Computed values

Zr2AlSi (Amm2), (001) surface by PET-MAD, on structures that it relaxed and DFT didn't (remark: on the first side of (001), next to Al and Zr) => energy barrier for CO(ads) dissociation from a machine learning force field (MLFF), with structures optimised by the same model 0.96 eV, energy of the CO dissociation transition state, optimised and evaluated with a machine-learned interatomic potential -1.11 eV, dissociative adsorption energy of CO with fragments on neighboring sites, relaxed and evaluated with a machine-learned potential -3.48 eV